Computed values

According to r2SCAN meta-GGA, the Ca-Zn compound CaZn5 (P6/mmm, no. 191) (remark: not checked against measurements) has a contribution of open sheets to the total Fermi surface area of 91 % and a fraction of the total Fermi surface area in closed hole pockets of 8 %.